Simulation summary

Y$_2$Cr$_2$C$_3$ [C2/m], (010) slab, 5.0 Å slab by rMS-RPBEl -> work function 3.46 eV
SrLaSi$_3$ [Cmcm], (100) slab, 9.0 Å slab by optB88-vdW -> work function 2.71 eV
MgIr$_4$ [I4/m], (110) slab, 4.3 Å slab by r²SCAN -> work function 4.75 eV
MnNi2Al3, (110) film, about 8 Å thick, with Zn for the outermost Al by r²SCAN (remark: doubtful) -> work function 4.65 eV
Pd$_3$In [P6$_3$/mmc], (0001) slab, 15.9 Å slab by HSE -> work function 4.71 eV
FeAs, slab cut parallel to the (001) plane, t ≈ 9 Å, outermost As atoms replaced with Bi by r²SCAN (remark: doubtful) -> work function 4.33 eV
Sc$_2$HfPd$_3$Ge$_3$ [Amm2], (110) slab, 7.3 Å slab by r²SCAN -> work function 4.34 eV
ZrAu$_2$Ga [Fm$\bar{3}$m], (110) slab, 11.6 Å slab by HSE -> work function 4.57 eV
Co2PdNi6 [C2/m], (001) surface, 21.3 Å film by LDA -> work function 4.35 eV
Mn$_3$Rh [Pm$\bar{3}$m], (111) slab, 8.2 Å slab by r²SCAN -> work function 5.01 eV
Sr$_4$HgPb$_2$ [R$\bar{3}$m], (10$\bar{1}$1) slab, 9.6 Å slab by vdW-DF2 -> work function 3.28 eV
Ca$_2$MgPt$_2$, slab cut parallel to the (100) plane, t ≈ 9 Å, outermost Ca atoms replaced with Ba by optB88-vdW -> work function 1.32 eV
ScHfIr2, (100) film, about 9 Å thick ({110} on the underlying cubic axes), with Rh for the outermost Ir by HSE -> work function 4.14 eV
Rh$_5$Cu [C2/m], (110) slab, 10.2 Å slab by r²SCAN -> work function 4.58 eV
Au$_2$Cu [Pnma], (010) slab, 8.0 Å slab by vdW-DF3-opt1 -> work function 5.13 eV
TiIrGe [P$\bar{6}$m2], (11$\bar{2}$0) slab, 10.6 Å slab by GGA-PBEsol -> work function 4.61 eV
LaAlSi$_2$ [P$\bar{3}$m1], (11$\bar{2}$0) slab, 4.2 Å slab by GGA-PBEsol -> work function 3.89 eV
FeCo$_5$ [P4/mmm], (110) slab, 6.9 Å slab by TM -> work function 4.57 eV
ZrTe$_2$ [C2/m], (100) slab, 9.5 Å slab by optB88-vdW -> work function 4.73 eV
Fe$_7$Co [P$\bar{6}$m2], (11$\bar{2}$0) slab, 3.6 Å slab by HSE (remark: doubtful: the cells may differ in a second way, such as a distortion that only some of them made, so their differences needn't come from the stated change) -> work function 3.66 eV
MgNiN [P4/mmm], (110) slab, 6.6 Å slab by r²SCAN (remark: doubtful) -> work function 4.09 eV
AgBr, slab cut parallel to the (110) plane, t ≈ 14 Å, outermost Ag atoms replaced with Cs by revTPSS -> work function 6.67 eV
Pd$_2$AuZn, slab cut parallel to the (110) plane, t ≈ 9 Å, outermost Au atoms replaced with Cu by GGA-PBEsol -> work function 4.80 eV
Ru$_2$Rh$_3$Pt$_4$ [C2/m], (100) slab, 5.5 Å slab by optB88-vdW -> work function 4.91 eV